Simulation summary

Mg2NiRh5B2 in P4/mbm, (110) surface, ending in half a plane of Ni over MgRh2 by DFT (r2SCAN) -> tensile surface stress averaged over directions 1.8 N/m
orthorhombic SrIn2Se4 in Fddd, fluorine substituting for selenium (FSe), 32h position, fractional coordinates 0.01, 0.0, 0.16 by r2SCAN+rVV10 with HSE06 band edges -> unpaired electrons (charge +1) 0.00, unpaired electrons (charge 0) 1, unpaired electrons (charge -1) 0.00
cubic Sr3Nb4O12 in Im-3, (2 1 1) surface plane, terminated by 2 O (out of 3 O), with SrNb2O2 beneath and, on the other side, terminated by O (out of 3 O), with O beneath by DFT (r2SCAN) -> mean surface energy 1.55 J/m², mean tensile surface stress averaged over directions -0.5 N/m
ordered zinc-blende InGaAs2, diffusion of interstitial lanthanum, q = +3 by hybrid DFT (HSE06) -> migration barrier (within the (0 0 1) plane) 0.84 eV
orthorhombic Ca2Ir2In in Immm, (1 0 1) surface plane, In-terminated, with Ca beneath and, on the other side, Ca-terminated, with 2 Ir beneath by DFT (r2SCAN) -> mean surface energy 1.25 J/m², mean tensile surface stress averaged over directions 1.9 N/m
cubic Nb6RuPd in Pm-3, (1 0 0) surface plane, terminated by half a layer of Nb, with Nb2Pd beneath by DFT (r2SCAN) -> work function 4.06 eV
HP2-SiS2 in P21/c, (111) surface, ending in S over Si and 4 S by DFT (r2SCAN) -> outer atoms move out from slab middle (S) 0.23 Å
triclinic CdCON2H4Cl2 in P-1, vacant chlorine site (VCl), crystallographic site 2i, (x, y, z) = (0.29, 0.5, 0.68) by r2SCAN+rVV10 with HSE06 band edges -> zero phonon line (hole capture at charge -1) 2.94 eV, relaxation energy (hole capture at charge -1) 1.30 eV, mean phonon energy (hole capture at charge -1) 36 meV, classical barrier to nonradiative capture (hole capture at charge -1) 0.52 eV, emission peak if radiative (hole capture at charge -1) 1.64 eV, emission width at 300 K (hole capture at charge -1) 0.66 eV